DFT results

Task: estimate the r²SCAN result for Hf4MnRu3 (space group #123).
Answer: calculated E_gap with SO coupling 0.00 eV

Task: estimate the r2SCAN+rVV10 result for Y8Ge3BiTe4 (space group #166).
Answer: calculated E_gap with SO coupling 0.00 eV

Q: What does HSE06 give for CaAuSb (space group #160)?
A: The calculated E_gap with SO coupling is 0.00 eV.

Q: What does r2SCAN+rVV10 give for SrCaBi3 (space group #52)?
A: The calculated E_gap with SO coupling is 0.00 eV.

Task: estimate the r²SCAN result for Ca2Au2In (space group #71).
Answer: calculated E_gap with SO coupling 0.00 eV

Q: What does HSE06 give for Y4CTeSe2 (space group #10)?
A: The calculated E_gap with SO coupling is 0.00 eV.

Q: What does r²SCAN give for Y5Ga2Sn (space group I4/mcm)?
A: The calculated E_gap with SO coupling is 0.00 eV.

Q: What does r²SCAN give for CsHgZnF6 (space group Imma)?
A: The calculated E_gap with SO coupling is 0.00 eV.

Task: estimate the r²SCAN result for TiW (space group #51).
Answer: calculated E_gap with SO coupling 0.00 eV

Q: What does r²SCAN give for LaNiRhSnP (space group P4/nmm)?
A: The calculated E_gap with SO coupling is 0.00 eV.

Q: What does r²SCAN give for CuSb (space group #194)?
A: The calculated E_gap with SO coupling is 0.00 eV.

Task: estimate the r²SCAN result for Fe5CoIr6 (space group #12).
Answer: calculated E_gap with SO coupling 0.00 eV

Task: estimate the r²SCAN result for La2Au4GeSi3 (space group #115).
Answer: calculated E_gap with SO coupling 0.00 eV

Q: What does r²SCAN give for ZrW5Mo6 (space group #71)?
A: The calculated E_gap with SO coupling is 0.00 eV.

Q: What does HSE06 give for Cs3Pb2F9 (space group P-3m1)?
A: The calculated E_gap with SO coupling is 0.00 eV.

Q: What does r²SCAN give for TaNiB3 (space group Cmcm)?
A: The calculated E_gap with SO coupling is 0.00 eV.

Task: estimate the r²SCAN result for Tl4Mg3SnF12 (space group Im-3m).
Answer: calculated E_gap with SO coupling 3.31 eV

Task: estimate the r²SCAN result for Ti4Ta2Sn3C3 (space group C2/c).
Answer: calculated E_gap with SO coupling 0.00 eV

Task: estimate the HSE06 result for HgTh2N2 (space group I4/mmm).
Answer: calculated E_gap with SO coupling 0.00 eV

Task: estimate the r²SCAN result for ScTiAu6 (space group #25).
Answer: calculated E_gap with SO coupling 0.00 eV

Q: What does HSE06 give for CaAl2Sn2 (space group #164)?
A: The calculated E_gap with SO coupling is 0.00 eV.

Q: What does r²SCAN give for MgCo2IrC (space group #123)?
A: The calculated E_gap with SO coupling is 0.00 eV.

Q: What does r²SCAN give for Ba2Ag3Ga4Sn (space group #115)?
A: The calculated E_gap with SO coupling is 0.00 eV.

Q: What does HSE06 give for KTlBi (space group #12)?
A: The calculated E_gap with SO coupling is 0.00 eV.

Task: estimate the r²SCAN result for Fe2NiAu (space group #123).
Answer: calculated E_gap with SO coupling 0.00 eV

Task: estimate the r²SCAN result for Pd4Au3Al (space group #139).
Answer: calculated E_gap with SO coupling 0.00 eV

Task: estimate the r2SCAN+rVV10 result for K3Sb2 (space group #15).
Answer: calculated E_gap with SO coupling 0.00 eV

Q: What does HSE06 give for Nb2CTeS (space group P3m1)?
A: The calculated E_gap with SO coupling is 0.00 eV.

Task: estimate the r²SCAN result for Pd4AuSe8 (space group #216).
Answer: calculated E_gap with SO coupling 0.00 eV

Task: estimate the r²SCAN result for BaPbTc2O8 (space group #12).
Answer: calculated E_gap with SO coupling 0.00 eV

Task: estimate the r²SCAN result for RhPt4Cu4 (space group #139).
Answer: calculated E_gap with SO coupling 0.00 eV

Q: What does r²SCAN give for IrWO6 (space group #14)?
A: The calculated E_gap with SO coupling is 0.00 eV.